| formula | symmetry | functional | remark | E_form [eV atom⁻¹] |
|---|---|---|---|---|
| CdNiO₂ | R3̄m | PBEsol | doubtful: it includes the strain energy of another functional's geometry | -0.77 |
| Cd₂O₄SnZn | Pm | revPBE+D3(BJ) | doubtful: it includes the strain energy of another functional's geometry | -1.09 |
| F₉FeMg₂Rb₃ | P6₃/mmc | PBE+U | - | -3.29 |
| Nb₂P₃Ta | Fdd2 | PBEsol | - | -1.09 |